DFT results

formula & space group & case & functional & remark & result \\
\hline
SrZnOTe & #186 & biaxially strained by +0.75% in the (10-10) plane & r2SCAN & without LO-TO splitting & maximum zone-center phonon frequency (no LO-TO splitting) 581 cm^-1 \\
ZnPbSSe & #187 & - & r2SCAN+rVV10 & - & heat of formation -0.6 eV per atom \\